Computed values

When a neutral titanium vacancy (site 2 of 4) in Zn2NbTi9 (P4/mmm, No. 123) (periodic cell with 24 atoms) is calculated with HISS (remark: doubtful: the average over energy may be far from the value at the Fermi level itself, and can even change the other way), the DOS near EF (about ±0.4 eV) is 0.854 states/eV per atom. We ran PBEsol+SOC on U2PN2 (I4/mmm, No. 139) (remark: doubtful: the cells may be in different spin or electronic states, so their differences needn't come from the stated change) and found that its DOS near EF (about ±0.4 eV) is 1.474 states/eV per atom. We ran TASK on SnInY (P3m1, No. 156) and found that its calculated band gap Eg is 0.00 eV. We ran r²SCAN on a Ga2In3AsSb4(100) slab (Imm2, No. 44) (4.4 Å thick film) and found that its ionization energy is 4.98 eV. We ran r²SCAN+SOC on Ir6Hf3ScY2 (Immm, No. 71) and found that its DOS near EF (about ±0.4 eV) is 0.569 states/eV per atom and its alloy formation enthalpy from the I4/mmm parent compounds ScHfIr2 and YHfIr2 is 3.668 meV per atom. When a gallium-on-silicon substitution in WHfSi (Pnma, No. 62) (substitution level 1/8) is calculated with GAM, the DOS near EF (about ±0.4 eV) is 0.358 states/eV per atom. When a neutral sulfur vacancy (site 2 of 3) in Cd5PbS3Te3 (Cm, No. 8) (periodic cell with 36 atoms) is calculated with r²SCAN, the calculated largest Eg near the Fermi energy is 1.312 eV and the calculated energy separation between the highest filled and lowest empty states is 1.312 eV. We ran RS-DDH on a neutral S vacancy (5-fold site) in Ba6ZrS8 (Fm-3m) (30-atom cell) (remark: doubtful: a hybrid seldom loses a moment, so this one has probably kept a false state from its start) and found that its calculated largest Eg near the Fermi energy is 3.007 eV, its total magnetic moment per cell is 0.000 Bohr magnetons and its largest single-site spin moment (m_max) is 0.097 Bohr magnetons. When Zn2Co5Mn (I4/mmm, No. 139) is calculated with HSE (remark: doubtful: it includes the strain energy of another functional's geometry), the enthalpy of formation is -0.01 eV atom⁻¹. When SrLiP (P-6m2, No. 187) is calculated with HISS, the calculated band gap Eg is 1.71 eV. When ReTa2S5Se (Cm, No. 8) is calculated with optB88-vdW, the DOS near EF (about ±0.4 eV) is 0.409 states/eV per atom. When SiGe (Fmmm, No. 69) is calculated with HSE, the V/N is 22.7 Å^3/atom. When Li substituting for Cu (site 1 of 2) in AuCu3 (I4/mmm) (1 in 24) is calculated with r²SCAN+SOC (remark: doubtful: it includes the strain energy of another functional's geometry), the ΔE_sub is -0.61 eV. We ran r²SCAN+rVV10 on an antimony-on-bismuth substitution (site 3 of 3) in InBi3S6 (Cm, No. 8) (substitution level 1/9) and found that its calculated largest Eg near the Fermi energy is 1.098 eV and its calculated energy separation between the highest filled and lowest empty states is 1.098 eV. When WNb2Si4Ge2 (C2, No. 5) is calculated with GGA-PBEsol, the V/N is 14.5 Å^3/atom. When a carbon-on-nitrogen substitution (site 2 of 6) in Al5InN6 (P3m1, No. 156) (x_C = 16.7%) is calculated with WC (remark: doubtful), the total magnetic moment per cell is 0.131 Bohr magnetons and the largest single-site spin moment (m_max) is 0.084 Bohr magnetons. We ran HSE on Pb substituting for Na in CsKNa2Te2 (C2/m) (1 in 8) and found that its calculated energy separation between the highest filled and lowest empty states is 1.288 eV, its total magnetic moment per cell is 1 Bohr magnetons and its largest single-site spin moment (m_max) is 0.292 Bohr magnetons. We ran rVV10 on a nanosheet of MnAsS4 (C2/m, No. 12) (2L) and found that its DOS near EF (about ±0.2 eV) is 0.162 states/eV per atom, its near-EF spin polarization is 4.52 % and its largest single-site spin moment (m_max) is 2.436 Bohr magnetons. When an AlMoTi2(110) slab (P4/mmm, No. 123) (6.8 Å thick film) is calculated with r²SCAN, the E_vac − EF is 4.58 eV. When N substituting for O (site 2 of 4) in Sc3AlO6 (Cmc21) (1 in 24) is calculated with AM05, the total magnetic moment per cell is 1 Bohr magnetons and the largest single-site spin moment (m_max) is 0.567 Bohr magnetons. When Co substituting for Ga in Zn3GaO4 (I-42m) (1 in 4) is calculated with r²SCAN+rVV10, the DOS near EF (about ±0.4 eV) is 0.116 states/eV per atom, the near-EF spin polarization is -27.91 %, the total magnetic moment per cell is 2.904 Bohr magnetons and the largest single-site spin moment (m_max) is 2.473 Bohr magnetons. When GaCuPdLa (R3m, No. 160) is calculated with PET-OMat-S (machine-learned potential), the B0 is 73 GPa. We ran HSE on a Sn2Pb3S2Te3(010) slab (Cm, No. 8) (6.5 Å thick film) and found that its conduction band minimum below the vacuum level is 3.85 eV. When a neutral bromine vacancy (1-fold site) in NbOBr3 (P-42_1m, No. 113) (periodic cell with 40 atoms) is calculated with GW (G0W0@r²SCAN), the calculated largest Eg near the Fermi energy is 1.897 eV and the calculated energy separation between the highest filled and lowest empty states is 1.641 eV.